First-principles data

Sr2CoN2 (space group I4/mmm)
functional: GGA-PBE
net magnetic moment μ: 0.33 μB per atom

BiCa3I3S3 (space group R-3m, rhombohedral)
functional: r²SCAN+rVV10
net magnetic moment μ: 0.00 μB per atom

BiFPbS2 (space group P4/nmm, tetragonal)
functional: HSE
calculated smallest direct band-gap energy Eg,dir: 1.47 eV

MnBrCl2 (space group C2/m)
functional: r²SCAN+U+rVV10
formation energy from the elements: -1.13 eV atom⁻¹

Al2CaO6Th (space group Pmma, orthorhombic)
functional: HSE
formation energy from the elements: -3.38 eV atom⁻¹

As2CdHg2 (space group Fdd2, orthorhombic)
functional: the learned potential PET-MAD, at its own relaxed structure and not DFT's
volume V after geometry optimisation with a machine-learned force field: 30.38 A^3/atom
MLIP formation energy (MLIP-relaxed structures): -0.045 eV atom⁻¹
energy relative to competing phases from a machine-learning potential at its own optimized geometries: 37 meV/atom

CoGeS4Zn (space group I-42m, tetragonal)
functional: r²SCAN
formation energy from the elements: -0.58 eV atom⁻¹

AsMgPZn2 (space group P3m1, trigonal)
functional: r²SCANh
calculated bandgap: 1.10 eV

CrN (space group P21/m)
functional: r²SCAN
density: 5.08 g/cm^3
E_hull (compound itself excluded from the hull): 239 meV/atom
crystal binding energy relative to isolated atoms: 4.76 eV atom⁻¹
DOS at EF: 0.04 per eV per atom
measured: CrN (fcc, Fm-3m): density = 6.14 g/cm³; CrN (rock-salt, Fm-3m): cohesive energy = 5.15 eV per atom

Mn3RuY2 (space group R-3m, rhombohedral)
functional: r²SCAN
remark: the magnetic order is undecided
net magnetic moment μ: 0.00 μB per atom

As2Se3 (space group P-3m1, trigonal)
functional: diffusion Monte Carlo on cohesion (with LDA's fixed nodes, against r²SCAN+rVV10)
ΔE_coh (DMC − DFT): -0.23 eV atom⁻¹

Ag5Te4Tl3 (space group Pm, monoclinic)
functional: GGA-PBE
formation energy from the elements: -0.14 eV atom⁻¹

Ba2FeOsO6 (space group P-3m1)
functional: r²SCAN
net magnetic moment μ: 0.20 μB per atom

AlCs2F6Li (space group Fm-3m, cubic)
functional: DD-r²SCANH with spin-orbit coupling
calculated bandgap: 12.48 eV

double perovskite CoO6Sr2Te
functional: r²SCAN
net magnetic moment μ: 0.00 μB per atom

MnO3Pb (space group Pnma, orthorhombic)
functional: r²SCAN+U
formation energy from the elements: -1.59 eV atom⁻¹